DFT (r2SCAN) gives MgNi6Si4 [R-3m, no. 166] a net spin moment of 0.00 μ_B/atom.
DFT (r2SCAN) predicts that Ir2VSn [I4/mmm, no. 139] has a bulk modulus K of 232 GPa.
DFT (r2SCAN) predicts that Mg5Rh3 [I4/mmm, no. 139] has an atomic volume of 15.8 Å^3/atom.
r2SCAN+U gives V_O (q = 0) in CaNiP2O7 [P-1, no. 2] (O-rich growth conditions) a ΔE_f of 4.26 eV.
DFT (r2SCAN) predicts that Ca3Pt2Zn [Pnma, no. 62] has a net spin moment of 0.00 μ_B/atom.
DFT (r2SCAN) gives PbZn16Si7O40 [Cm, no. 8] an atomic volume of 13.9 Å^3/atom.
vdW-DF3-opt2 gives Zr2AsTe2 [R-3m, no. 166] a surface energy γ of the lowest-energy face in its most stable termination of 0.21 J/m² and a Φ (lowest-energy face, lowest-energy termination) of 5.13 eV.
r2SCAN+rVV10 predicts that Sn16Sb(BF4)7F28 [Cm] has a volumetric mass density of 4.21 g/cm^3, an energy above the convex hull of competing phases of 19 meV atom⁻¹ and a cohesive energy of 4.58 eV/atom.
r2SCAN+rVV10 predicts that NaPrSe2 [R-3m, no. 166] (remark: 4f levels left out) has a calculated E_gap of 2.05 eV.
DFT (r2SCAN) predicts that Cd3(PO4)2(13-1) surface [P2_1/c, no. 14] has a surface energy σ of 0.71 J/m².
r2SCAN+U gives orthorhombic LuMnO3 a volumetric mass density of 8.38 g/cm^3 and an energy above the convex hull of competing phases of 34 meV atom⁻¹.
r2SCAN+rVV10 gives PdZnIn [Cmcm, no. 63] a net spin moment of 0.00 μ_B/atom.
r2SCAN+rVV10 predicts that Pr2BiTe [I4_1/amd, no. 141] (remark: 4f levels left out) has a calculated E_gap of 0.00 eV.
r2SCAN+rVV10 predicts that half-Heusler TiNiSn [F-43m, no. 216] has a volumetric mass density of 7.34 g/cm^3, an energy above the convex hull of competing phases of -135 meV atom⁻¹ and a cohesive energy of 5.03 eV/atom. Experiment gives TiNiSn (F-43m) a density of 7.14 g/cm³ (AgAsMg type, powder, X-ray density).
the study of doping limits (r2SCAN, against HSE06's band edges) gives SrCd3O4 [Cmmm, no. 65] an E_CBM − E_pin for n-type doping of -1.41 eV.
DFT (r2SCAN) predicts that Zr3O3N2 [Cmcm, no. 63] has a bulk modulus K of 184 GPa.
r2SCAN+rVV10 predicts that YZn3Ga [I4mm, no. 107] has a net spin moment of 0.00 μ_B/atom.
r2SCANh predicts that PbMg7Cd4Zn4S16 [I-4, no. 82] (spin polarisation off) has a calculated E_gap of 1.99 eV.
DFT (r2SCAN) predicts that Ba3Au3Zn2 [Cmcm, no. 63] has a volumetric mass density of 8.23 g/cm^3, an energy above the convex hull of competing phases of 31 meV atom⁻¹, a cohesive energy of 3.02 eV/atom and a DOS at the Fermi level of 0.65 per eV per atom.
DFT (r2SCAN) gives NaNb8O14 [Pbam, no. 55] an E_f of -2.64 eV/atom.
DFT (r2SCAN) gives CeNiPb [F-43m] (remark: another defect is cheaper) a lowest antisite pair formation energy of 2.96 eV.
DFT (r2SCAN) gives Zr3Ge(310) surface [P4_2/n, no. 86] a surface energy σ of 1.86 J/m².
r2SCAN+U predicts that CuMn2O5 [C2/c] has a bulk modulus K of 193 GPa.
r2SCAN, harmonic gives Nb3B2 [P4/mbm, no. 127] (element: Nb) a softest optical mode frequency at the Γ point (r2SCAN, negative for an unstable mode) of 193 cm⁻¹, a r2SCAN frequency of the highest-lying Γ phonon before the LO-TO correction of 648 cm⁻¹, a min. cell-doubling phonon freq. (r2SCAN, imaginary as negative) of 115 cm⁻¹, a phonon ω_min (r2SCAN, negative if imaginary, else 0) of 0 cm⁻¹, a max. phonon freq. (r2SCAN) of 648 cm⁻¹ and an average phonon frequency (r2SCAN) of 345 cm⁻¹.